According to PBEsol, CSi3O8 [R3m] has a conduction-band effective mass of 0.61 m_e.
According to PBEsol, SnSi2Ge3 [Imm2] (-2.4% equibiaxial strain in (001)) has a lowest optical phonon frequency at Γ (imaginary shown as negative) of 55.68 1/cm.
According to LDA, Mo3SnSe8 [P-6m2] (in the Mo3SnS8 lattice) has a calculated electronic band gap of 0.00 eV.
According to r²SCAN, SnGeSb2Te5 [P1] (P1 configuration, 44% heteroatomic pairs) (remark: doubtful: it includes the strain energy of another functional's geometry) has a ΔH_f of -0.09 eV per atom.
At the PET-MAD-S 1.6 (machine-learned potential) level, WS3 [P4/mbm] (remark: doubtful: it includes the strain energy of another functional's geometry) shows an energy relative to the P4/nmm phase of -151.8 meV atom⁻¹.
According to RPBE, Ca2TiSnO6 [Amm2] (remark: doubtful: it includes the strain energy of another functional's geometry) has a ΔH_f of -2.45 eV per atom.
At the Tersoff (force field) level, Ge5Si [P3m1] (+1% biaxial strain in the (0001) plane) shows an average volume per atom of 22.5 Å³ per atom.
At the PBE+D4 level, a free-standing 2D crystal of GaTe (+6% in-plane biaxial strain) shows an electron affinity (EA) of 4.47 eV.
According to PET-OMat-S (machine-learned potential), GaSb3Te6 [Cm] (remark: doubtful: it includes the strain energy of another functional's geometry) has a ΔH_f of -0.12 eV per atom.
At the MACE-MPA-0 (machine-learned potential) level, WC-type CrC (-3% equibiaxial strain in (0001)) shows a lowest optical phonon frequency at Γ (imaginary shown as negative) of 448.9 1/cm.
At the PBE level, WC-type MoP shows a unit-cell parameter a of 3.240 Å, a c-axis length of 3.193 Å, a ρ_calc of 7.262 g/cc, an avg. NN distance r_NN of 2.459 Å, a smallest first-neighbour distance of phosphorus of 2.459 Å and a maximum first-shell bond length around phosphorus of 2.459 Å. Experiment gives it a = 3.23, c = 3.207 Å (WC type, hexagonal) and a density of 7.5 g/cm³.
At the PBEsol level, L12 Fe3Ni [Pm-3m] (-1.2% biaxial strain in the (111) plane) shows a near-Fermi-level density of states (DOS, window half-width ≈ 0.2 eV) of 1.473 states/eV per atom, a spin polarisation near the Fermi level of 24.47 %, a maximum site-projected spin moment of 1.729 μB and a half-trace of the in-plane stress tensor (compression negative) of -5.126 GPa.